DFT-PBEsol gives LiLaGa6 (space group P4/mmm) an average volume per atom of 18.6 Å^3/atom. DFT (r2SCAN) predicts that ordered Zn0.5Cd0.5GeP2 (space group I-4) has an average volume per atom of 21.2 Å^3/atom.